First-principles data

We ran HSE on Mg$_{4}$Se$_{3}$S (P$\bar{4}$3m, no. 215) (temperature: 300) and found that its lattice thermal conductivity (LTC) along the highest-LTC direction, HSE06-BTE, 300 K is 16.60 W/(m·K), its κ$_{L}$,avg (300 K, isotopically pure, BTE, HSE06) is 17.78 W/(m·K), its relative contribution of four-phonon processes to the scattering of heat-carrying modes at room temperature, from the Boltzmann transport equation with HSE06 is 12.3 %, its phonon mean free path at 50% cumulative lattice thermal conductivity at room temperature (BTE, HSE06) is 121.1 nm, its κ$_{ph}$(300 K) along a from HSE06 Boltzmann transport calculations is 16.60 W/(m·K) and its lattice contribution to the thermal conductivity along b at room temperature (Boltzmann transport, HSE06 hybrid functional) is 16.60 W/(m·K).
We ran HSE on B4As3P (I-42m) (temperature: 300) and found that its lattice thermal conductivity (LTC) along the highest-LTC direction, HSE06-BTE, 300 K is 370.30 W/(m·K), its κ$_{L}$,avg (300 K, isotopically pure, BTE, HSE06) is 379.71 W/(m·K), its relative contribution of four-phonon processes to the scattering of heat-carrying modes at room temperature, from the Boltzmann transport equation with HSE06 is 6.0 %, its phonon mean free path at 50% cumulative lattice thermal conductivity at room temperature (BTE, HSE06) is 649.2 nm, its κ$_{ph}$(300 K) along a from HSE06 Boltzmann transport calculations is 370.30 W/(m·K) and its lattice contribution to the thermal conductivity along b at room temperature (Boltzmann transport, HSE06 hybrid functional) is 370.30 W/(m·K).
When GeVO$_{4}$ (I4$_{1}$md, no. 109) (temperature: 300) is calculated with HSE (remark: without scattering by spins), the lattice thermal conductivity (LTC) along the highest-LTC direction, HSE06-BTE, 300 K is 18.30 W/(m·K), the κ$_{L}$,avg (300 K, isotopically pure, BTE, HSE06) is 15.77 W/(m·K), the κ$_{ph}$(300 K) along a from HSE06 Boltzmann transport calculations is 14.25 W/(m·K), the lattice contribution to the thermal conductivity along b at room temperature (Boltzmann transport, HSE06 hybrid functional) is 14.25 W/(m·K) and the c-axis κ$_{l}$ at room temperature obtained by solving the BTE at the HSE06 level is 18.30 W/(m·K).
When Co$_{3}$AlO$_{6}$ (R3, no. 146) (temperature: 300) is calculated with HSE, the lattice thermal conductivity (LTC) along the highest-LTC direction, HSE06-BTE, 300 K is 74.29 W/(m·K), the κ$_{L}$,avg (300 K, isotopically pure, BTE, HSE06) is 67.78 W/(m·K), the relative contribution of four-phonon processes to the scattering of heat-carrying modes at room temperature, from the Boltzmann transport equation with HSE06 is 1.2 %, the phonon mean free path at 50% cumulative lattice thermal conductivity at room temperature (BTE, HSE06) is 138.2 nm, the κ$_{ph}$(300 K) along a from HSE06 Boltzmann transport calculations is 64.45 W/(m·K) and the lattice contribution to the thermal conductivity along b at room temperature (Boltzmann transport, HSE06 hybrid functional) is 64.45 W/(m·K).
When Al3BO6 (Pnma) (temperature: 300) is calculated with HSE, the lattice thermal conductivity (LTC) along the highest-LTC direction, HSE06-BTE, 300 K is 17.51 W/(m·K), the κ$_{L}$,avg (300 K, isotopically pure, BTE, HSE06) is 14.78 W/(m·K), the relative contribution of four-phonon processes to the scattering of heat-carrying modes at room temperature, from the Boltzmann transport equation with HSE06 is 3.4 %, the phonon mean free path at 50% cumulative lattice thermal conductivity at room temperature (BTE, HSE06) is 37.6 nm, the κ$_{ph}$(300 K) along a from HSE06 Boltzmann transport calculations is 17.51 W/(m·K) and the lattice contribution to the thermal conductivity along b at room temperature (Boltzmann transport, HSE06 hybrid functional) is 12.57 W/(m·K).